amorphous Ga2O3, Ga atom (bonded to 4 O; 3.78 Å from the defect) at an O vacancy with one H 2.3 Å away (charge -1; as H on metal; the missing O was bonded to 3 Ga; the metals nearest to the vacant site are Ga at 1.0 Å, Ga at 1.7 Å, Ga at 3.0 Å, Ga at 3.5 Å and Ga at 3.6 Å) by r²SCAN (remark: not checked against measurements; a learned potential made the glass; metals trap two of the electrons; includes a lasting rearrangement of the glass; without the cell's charged background, about 0.2 eV higher per unit of positive charge; with the core hole its sign may differ) -> ΔEB(Ga 1s, initial state) with respect to the pristine-film Ga average 0.36 eV, initial-state ΔBE(Ga 1s) vs. the same atom without the defect 0.30 eV
the reaction SiCl* → Cl* + Si* on Ru/Si-terminated CsCl-type RuSi(110) precovered with 14.4 Si per nm², 0.97 nm² cell by r2SCAN+rVV10//rev-vdW-DF2 (remark: the same calculation in rev-vdW-DF2 missed its lab check on clean surfaces' barriers; the barrier may be too high, as the path starts above the reactants' lowest state; the saddle has no imaginary mode on a rigid slab; the surface itself rearranges) -> ΔEa,app (covered − clean), with gas-phase reference states 0.76 eV